{"compound": "Si dangling bond (backed by two Si and one O) with added H near the interface of HfO2/nitrided SiO2 on Si(001)", "system": "0.4 Å into the silicon from its upper (001) interface with SiO2 (interface 1)", "method": "HSE", "remark": "one site in one model; a lower structure may be missing; this method missed its lab check", "binding energy (positive if bound) relative to interstitial H 6.5 Å into the Si (Fermi level at the VBM of Si) [eV]": 1.90, "binding energy (positive if bound) relative to interstitial H 6.5 Å into the Si (Fermi level at mid-gap of Si) [eV]": 2.76, "binding energy (positive if bound) relative to interstitial H 6.5 Å into the Si (Fermi level at the CBM of Si) [eV]": 2.57}